{"formula": "Br6 In1 Mn1 V1", "sg": "P312", "xc": "DFT-PBEsol", "formation energy from the elements [eV atom⁻¹]": -0.9}
{"formula": "Hf2 Ta3 W3", "sg": "Immm", "xc": "DFT-PBEsol", "density of states N(E) averaged over approximately EF ± 0.2 eV [states/eV per atom]": 1.056}
{"formula": "PdSn3", "sg": "Cmce", "case": "+1% biaxial strain in the (100) plane", "xc": "DFT-PBEsol", "remark": "doubtful", "elastic strain energy [meV atom⁻¹]": 1.997}
{"formula": "Cd1 Mn3 Se2 Te2", "sg": "R3m", "case": "at 1 GPa", "xc": "PET-OMat-S (machine-learned potential)", "remark": "not the ground state", "V/N [Å³/atom]": 29}
{"formula": "Hf2 Mn1", "sg": "C2/m", "xc": "HSE12s", "calculated bandgap [eV]": 0.0}
{"formula": "Ba4 Br1 Ge1 I1 Te1", "sg": "Imma", "case": "Imma order with 50% unlike pairs", "xc": "DFT-PBEsol", "relative energy E_rel (reference: P2/m ordering) [meV atom⁻¹]": 0.324}
{"formula": "Hg2 Sn2 Sr1", "sg": "P21/m", "xc": "DFT-HSE06", "calculated bandgap [eV]": 0.0}
{"formula": "Bi2 Ca1 Hf1 O6", "sg": "R3", "case": "at 8 GPa", "xc": "PET-OMat-S+D3(BJ) (machine-learned potential)", "V/N [Å³/atom]": 14}
{"formula": "Co2 Mn1 Ti8 W1", "sg": "C2/m", "xc": "DFT-r2SCAN", "V/N [Å³/atom]": 15}
{"formula": "Na2 S2 Sr1", "sg": "P-3m1", "case": "on the lattice of SrAg2S2", "xc": "DFT-HSE06", "calculated direct band gap [eV]": 4.372}
{"formula": "C8H7NO2", "sg": "P21", "case": "at 0.5 GPa", "xc": "PET-MAD-S 1.6+D3(BJ) (machine-learned potential)", "remark": "without LO-TO splitting", "highest phonon wavenumber at q = 0 (without LO–TO splitting) [cm⁻¹]": 3389}
{"formula": "Ag2 F7 Zn2", "sg": "C2/m", "xc": "DFT (LDA)", "remark": "doubtful: the average over energy may be far from the value at the Fermi level itself, and can even change the other way", "density of states N(E) averaged over approximately EF ± 0.4 eV [states/eV per atom]": 0.400}
{"formula": "indium vanadate (InVO4)", "sg": "I41/a", "xc": "DFT-HSE06", "electron effective mass m* [m_0]": 1.01}
{"formula": "ScLaSe3", "sg": "P21/m", "xc": "DFT-PBEsol", "theoretical density [g/cm³]": 5.357, "average nearest-neighbor distance [Å]": 2.722, "length of lattice vector a [Å]": 6.092, "unit-cell edge length b [Å]": 4.120, "c [Å]": 10.40, "conventional unit-cell parameter β [°]": 92.34}
{"formula": "As1 La1 N1 Ni2", "sg": "Cmcm", "xc": "DFT-r2SCAN", "V/N [Å³/atom]": 15}
{"formula": "Al1 Cr4", "sg": "I4/m", "xc": "HSEsol+SOC", "calculated bandgap [eV]": 0.0}